Calculated properties

We ran r2SCAN+SOC on IrIn2 in #70 ((001) biaxial strain, ε = +1.5%) and found that its density of states within about 0.4 eV of the Fermi energy is 0.543 states/eV per atom.
When PdPt3Si4 in #2 (-3% [100] uniaxial strain) is calculated with AM05, the density of states within about 0.4 eV of the Fermi energy is 0.255 states/eV per atom.
We ran LDA on NbW3Se5Te3 in #156 (-3% [0001] uniaxial strain) and found that its density of states within about 0.4 eV of the Fermi energy is 0.260 states/eV per atom.
When SnPTe3 in Pm (Pm order with 50% unlike pairs) is calculated with BEEF-vdW, the density of states within about 0.4 eV of the Fermi energy is 0.331 states/eV per atom.